Calculated properties

| crystal | case | functional | quadrupole coupling eQVzz/h of ¹⁴N [MHz] | net spin on the atom (in its Voronoi cell) [electrons] |
|---|---|---|---|---|
| β-silicon nitride | boron on the silicon site neighboring phosphorus on the silicon site (B$_{Si}$–P$_{Si}$), charge +1, spin 1/2, about C1 symmetry, nucleus: N with 1 B at 1.71 Å and 2 Si at 1.82 Å, with the most spin | r²SCAN on HSE06 geometries | 2.61 | 0.663 |